Calculated properties

According to PBE+D3(BJ), Hf3ZrS8 in P2/m, monoclinic has a lattice constant a of 6.256 Å, a lattice constant b of 3.613 Å, a lattice constant c of 11.49 Å, a density of 5.645 g/cm³, a mean distance to the nearest neighbour of 2.542 Å and a β of the conventional cell of 90.01 °.
At the DFT (PBE) level, a (110) film of MgRh (about 11 Å thick) shows a work function of 4.32 eV.